Q: What does r²SCAN on PBEsol geometries give for randomly placed interstitial B atoms in CuAl2 in I4/mcm (2.9 per 100 lattice sites) (remark: the interstitials may not be on their most stable site)?
A: The density of states at the Fermi level is 0.29 states/(eV atom).

Q: What does r²SCAN on PBEsol geometries give for random substitution of iridium by argon in Ir in No. 225 (5.8 defects per 100 lattice sites)?
A: The density of states at the Fermi level is 0.92 states/(eV atom).

Q: What does r²SCAN on PBEsol geometries give for random substitution of tungsten by magnesium in W in No. 229 (6.0 defects per 100 lattice sites)?
A: The density of states at the Fermi level is 0.42 states/(eV atom).

Task: estimate the RPBE on rescaled r²SCAN geometries result for a freestanding 1.16 nm (0001) film of Ti in No. 194 (5-layer slab) (remark: functionals differ widely on its moments).
Answer: density of states at the Fermi level 1.06 states/(eV atom)

Q: What does DFT (PBEsol) give for a freestanding 0.49 nm (110) film of Ni in No. 225 (4-layer slab)?
A: The density of states at the Fermi level is 2.27 states/(eV atom).

Task: estimate the LDA on PBEsol geometries result for random substitution of aluminum by silver in Al3Sc intermetallic in No. 221 (defect-to-lattice-site ratio 5.8:100, corresponding to 8% of the aluminum positions).
Answer: density of states at the Fermi level 0.33 states/(eV atom)

Q: What does LDA on PBEsol geometries give for random substitution of titanium by molybdenum in titanium nitride TiN in No. 225 (defect-to-lattice-site ratio 12.0:100, corresponding to 24% of the titanium positions)?
A: The density of states at the Fermi level is 0.36 states/(eV atom).

Q: What does r²SCAN on PBEsol geometries give for antisite disorder in Ru2Al3 in I4/mmm (long-range order parameter 0.90, where 1 is ordered and 0 random, begun with parallel moments) (remark: this functional tends to overestimate metals' moments; relaxed without spin)?
A: The density of states at the Fermi level is 0.29 states/(eV atom) and the energy above the perfect crystal is 0.088 eV/atom.

Q: What does RPBE on rescaled r²SCAN geometries give for a freestanding 3.02 nm (0001) film of molybdenum phosphide MoP in No. 187 (thickness 19 atomic layers, two Mo-terminated surfaces, plus an ordered top-side N adlayer, areal density 5.5 at./nm²)?
A: The density of states at the Fermi level (per atom of the conductor) is 0.521 states/(eV atom).

Q: What does r²SCAN on rescaled PBEsol geometries give for a freestanding 1.27-nm-diameter nanowire oriented along the [110] direction of Co in No. 225 (30-atom repeat unit)?
A: The density of states at the Fermi level is 0.760 states/(eV atom).

Q: What does LDA on PBEsol geometries give for randomly placed interstitial N atoms in IrAl in Pm-3m (11.8 per 100 lattice sites, begun on the site that a learned potential chose) (remark: the interstitials may not be on their most stable site; many interstitials left their starting site)?
A: The density of states at the Fermi level is 0.23 states/(eV atom).

Task: estimate the RPBE on rescaled r²SCAN geometries result for a freestanding 2.27 nm (110) film of molybdenum silicide MoSi2 in No. 139 (10-layer slab).
Answer: density of states at the Fermi level 0.289 states/(eV atom)

Task: estimate the LDA on PBEsol geometries result for random substitution of nickel by chlorine in Ni2Al3 intermetallic in No. 164 (defect-to-lattice-site ratio 6.0:100, corresponding to 15% of the nickel positions) (remark: the lattice partly rebuilt itself on relaxing).
Answer: density of states at the Fermi level 0.26 states/(eV atom)

Task: estimate the r²SCAN on PBEsol geometries result for Ru48Al12C40 in the amorphous state (structure obtained by quenching the liquid) (remark: some light atoms bonded to each other; a learned potential made the glass).
Answer: density of states at the Fermi level 0.43 states/(eV atom)

Task: estimate the r2SCAN meta-GGA result for a freestanding 1.19 nm (111) film of Au in No. 225 (slab of 5 atomic layers, ordered H adlayer (6.8 atoms/nm²) on the top surface) (remark: the adsorbed layer is unstable against desorbing as molecules).
Answer: density of states at the Fermi level (per atom of the conductor) 0.287 states/(eV atom)

Q: What does r²SCAN on PBEsol geometries give for Ru50Ti50 in the amorphous state (structure obtained by quenching the liquid) (remark: a learned potential made the glass)?
A: The density of states at the Fermi level is 0.75 states/(eV atom).

Q: What does PBEsol on rescaled r²SCAN geometries give for a freestanding 1.17 nm (10-10) film of Pd2Al3 intermetallic in No. 164 (10 atomic layers, symmetric Al termination)?
A: The density of states at the Fermi level is 0.251 states/(eV atom).

Q: What does RPBE on rescaled r²SCAN geometries give for a free-standing 2.93 nm thick (010) film of TiSi2 in Cmcm (21 atomic layers, both faces Si-terminated and cut 1.99 Å above the next Ti layer)?
A: The density of states at the Fermi level is 0.371 states/(eV atom).

Task: estimate the LDA on PBEsol geometries result for random vacancies on the Si sublattice of nickel silicide Ni3Si in No. 221 (5.8 per 100 lattice sites, i.e. 23% of the Si sublattice, ferromagnetic initialization).
Answer: density of states at the Fermi level 1.2 states/(eV atom)

Task: estimate the r2SCAN meta-GGA result for a freestanding 1.99 nm (001) film of Al3Hf intermetallic in No. 139 (tI8 D0₂₂ lattice, 9 layers thick, both surfaces Al-terminated).
Answer: density of states at the Fermi level 0.375 states/(eV atom)

Task: estimate the PBEsol + non-self-consistent spin-orbit coupling on rescaled r²SCAN geometries result for a freestanding 0.98 nm (0001) film of tantalum nitride Ta2N in No. 164 (slab of 6 atomic layers cleaved to leave Ta 1.26 Å above the underlying N plane on each face).
Answer: density of states at the Fermi level 0.496 states/(eV atom)

Task: estimate the r2SCAN meta-GGA result for a freestanding 2.95 nm (001) film of niobium arsenide NbAs in No. 109 (20-atomic-layer slab, asymmetrically terminated, topmost layer Nb) (remark: magnetic here, unlike the bulk, perhaps spuriously).
Answer: density of states at the Fermi level 0.193 states/(eV atom)

Task: estimate the r2SCAN meta-GGA result for a freestanding 5.05 nm (110) film of RhAl intermetallic in No. 221 (24-layer slab).
Answer: density of states at the Fermi level 0.233 states/(eV atom)

Q: What does r²SCAN on PBEsol geometries give for random substitution of aluminum by tungsten in NiAl intermetallic in No. 221 (defect-to-lattice-site ratio 11.8:100, corresponding to 24% of the aluminum positions)?
A: The density of states at the Fermi level is 0.54 states/(eV atom).